With PBE0-D3(BJ)/SMD//B3LYP-D4, we obtain for aqueous H2O2/HF oxidation of the Si-H bond, with Si(OSiH3)2(SiH3)-H as a cluster model of the native oxide of silicon (3 extra explicit water molecules, etchant 1 M with components pre-complexed, non-lowest alternative, concerted one-step oxidation) (remark: this method missed its lab check) a maximum Gibbs energy rise from the reactants or any minimum to a later transition state at 25 °C of 126.9 kJ/mol.
Calculations on polar orthorhombic (Pca21) Hf0.5Zr0.5O2 with Y on 6.25% of the cation sites and Ta on 6.25% of the cation sites (clamped to the polar phase's (001) plane at +2% biaxial strain, in its own lowest orientation, one quasi-random Hf14Zr14Y2Ta2O64 cell) with r²SCAN+rVV10 (remark: not checked against measurements) yield a theoretical energy gap (counting any defect levels) of 4.20 eV.
With RPBE//rev-vdW-DF2, we obtain for the reaction Al(N(CH3)2)2(acac)* → Al(N(CH3)2)(acac)* + N(CH3)2* on Al/Cu-terminated η2-CuAl(001) (axes b < c < a) (acac: acetylacetonate) (remark: this method puts whole depositions too far uphill) a ΔE_rxn (species adsorbed separately) of -0.13 eV.
Calculations on an O vacancy near the interface of SiO2 on Si0.75Ge0.25(110) strained to Si (3.5 Å into the amorphous SiO2 from interface 1, at a site bonded to 2 Si, Fermi level at the VBM of Si0.75Ge0.25, against O2 molecules) with HISS (remark: one site in one model; not checked against measurements) yield a defect formation energy in charge state 0 of 6.09 eV.